Formula	Symmetry	Case	Method	Remark	Result	expt.
La2GeMoO8	I-4	-	DFT-PBEsol	without LO-TO splitting	top zone-centre optical mode 879 cm⁻¹	-
cubic tricopper nitride	-	+2.25% biaxial strain in the (001) plane, other dimensions held	hybrid DFT (HSE06)	-	computed minimum direct band gap 1.811 eV; energy difference ΔE with respect to the unstrained lattice 11.91 meV/atom; half-trace of the in-plane stress tensor (compression negative) 5.727 GPa	Cu3N (Pm-3m): smallest direct gap = 1.9 eV (direct Tauc gap, N-rich film sputtered in N2+Ar at 5.0 Pa, surface oxidised, transmission)
Sr3CuAg2As3	R32	-	DFT (r2SCAN)	-	length of lattice vector a 7.617 angstrom; cell length c 13.10 angstrom; ρ 5.805 g/cc; mean nearest-neighbour distance 2.744 angstrom; distance from silver to the closest atom in its first coordination shell 2.608 angstrom; maximum first-shell Ag–neighbour separation r_max 2.608 angstrom	-
In3GaP3As	Pmm2	-	DFT (r2SCAN)	-	formation energy from the elements -0.4 eV atom⁻¹	-
TaHfWMo	F-43m	on the lattice of TaNbWMo	MS2	-	density of states N(E) averaged over approximately EF ± 0.2 eV 1.068 states/eV per atom; mean Fermi velocity ⟨vF⟩ 5.852 10⁵ m/s	-
ZrInZn2	P4/mmm	-	LAK	doubtful	mean Fermi velocity ⟨vF⟩ 6.483 10⁵ m/s	-
Y5Si	C2/m	-	PET-OMat-S (machine-learned potential)	without LO-TO splitting	top zone-centre optical mode 322 cm⁻¹	-
CsNaPdH2	I4mm	+1.5% biaxial strain in the (001) plane, other dimensions held	r2SCAN+D3(BJ)-ATM	-	minimum optical phonon frequency ω_min at the Γ point (imaginary modes negative) -32.34 cm⁻¹	-